DFT results

Within rev-vdW-DF2, trigonal Ge₃SeTe₂ (space group P3m1, #156) is found to have an elastic constant C13 of 22.85 GPa, an elastic constant C33 of 43.10 GPa, an elastic constant C44 of 31.95 GPa, a Poisson's ratio (Hill average) of 0.216, a longitudinal speed of sound in a polycrystal of 3.553 km/s and a transverse speed of sound in a polycrystal of 2.138 km/s. rhombohedral Ga₄CdSb₄Se (space group R3m, #160) (biaxially strained by +0.8% in the (0001) plane) was studied in PET-MAD-S 1.6 (machine-learned potential), where its energy relative to the unstrained cell equals 1.177 meV/atom and its mean in-plane stress, positive in tension equals 0.800 GPa. tetragonal CoTi₅Si₂ (space group P-4m2, #115) was studied in optB86b-vdW, where its volume equals 14.2 Å³ per atom. orthorhombic RuCaN₃ (space group Cmcm, #63) (with the lattice vectors of CaFeN₃) was studied in r²SCAN, where its density of states within about 0.2 eV of the Fermi level equals 0.434 states/eV per atom. Within r²SCAN, orthorhombic CoMo₅W₂ (space group Pmmm, #47) is found to have a lattice constant a of 3.159 Å, a lattice constant b of 4.393 Å, a lattice constant c of 8.764 Å, a density of 12.37 g/cm³ and a mean distance to the nearest neighbour of 2.673 Å. Within PBEsol+SOC, hexagonal Co₃SmB₂ (space group P6/mmm, #191) is found to have a magnetic moment of 0.80 μB per atom. Measurements on it find a saturation moment per atom of 0.0297 μB. monoclinic ordered Ba₀.₅Ca₀.₅RhO₄ (space group C2, #5) was studied in HSE06, where its largest spin moment on one atom equals 0.609 μB. orthorhombic scandium disilicide (space group Cmcm, #63) was studied in PBEsol, where its density of states within about 0.2 eV of the Fermi level equals 0.369 states/eV per atom.